Simulation summary

Within PBEsol, substitutional phosphorus on the arsenic site (P_As) in a sheet of SnAsTe3 (site fraction 1/7) is found to have a work function of 4.85 eV. The (10-10) surface of Sc4RhAu2Ag (R-3m) (6.8 Å film) was studied in r²SCAN, where its work function equals 3.43 eV. Within PBEsol, the (110) facet of CuPdYLa (F-43m) (7.5 Å thick film) is found to have a work function of 3.07 eV. The (110) facet of InCo2Ta (Fm-3m) (6.4 Å thick film) was studied in r²SCAN, where its work function equals 4.62 eV. A (311) slab of Al2Pt (≈7 Å thick, Al → Ni substitution at the outermost Al sites) was studied in PBEsol, where its work function equals 4.30 eV. Within MS2, a 2D sheet of SnTaSSe3 (remark: doubtful) is found to have a work function of 5.26 eV. The (110) facet of WFe5Si4 (P4/mmm) (5.8 Å thick film) was studied in r²SCAN, where its work function equals 4.82 eV. Within r²SCAN, the (11-20) facet of PdCoGe2Si2 (R3m) (5.9 Å thick film) is found to have a work function of 4.83 eV. Within HISS, the (110) surface of Ga2GeBi (I-42d) (10.6 Å film) is found to have a work function of 4.65 eV. Within HSE06, the (10-11) surface of ScCo6Ge4Si2 (P6/mmm) (7.4 Å film) is found to have a work function of 5.00 eV. Si substituting for In (site 3 of 6) in a sheet of In6Ga2TeSe7 (1 in 12) was studied in PBEsol (remark: doubtful), where its work function equals 3.87 eV. The (001) surface of Ni4InSn6 (I-42m) (4.7 Å film) was studied in r²SCAN, where its work function equals 4.40 eV. The (100) facet of Sc4SiTe3 (I4/mmm) (11.4 Å thick film) was studied in HSE06, where its work function equals 3.31 eV. The (11-20) facet of Sn2CuAuPd (P3m1) (4.4 Å thick film) was studied in AM05, where its work function equals 3.97 eV. Within r²SCAN, the (311) facet of cubic AlPt3 (3.5 Å thick film) (remark: doubtful: the cells may differ in a second way, such as a distortion that only some of them made, so their differences needn't come from the stated change) is found to have a work function of 5.15 eV. Within BEEF-vdW, the (100) facet of InCu8 (I4/mmm) (7.8 Å thick film) is found to have a work function of 4.64 eV.